Formula & Space group & Theory & Result \\
\hline
AlB2-type USi₂ & - & DFT-r2SCAN & nearest neighbours (Si–Si) 2.32 Å; nearest neighbours (U–Si) 3.06 Å \\
Y₈GeP₃Te₃ & R-3m, No. 166 & r²SCAN+rVV10 & nearest neighbours (Y–P) 2.78 Å; nearest neighbours (Y–Ge) 2.86 Å; nearest neighbours (Y–Te) 3.08 Å \\
Ni3SnTe5 & P2/m & DFT-r2SCAN & nearest neighbours (Ni–Te) 2.53 Å; nearest neighbours (Ni–Sn) 2.63 Å \\
LaPdCu₄ & F-43m, No. 216 & DFT-r2SCAN & nearest neighbours (Cu–Cu) 2.50 Å; nearest neighbours (Pd–Cu) 2.97 Å; nearest neighbours (La–Cu) 2.98 Å \\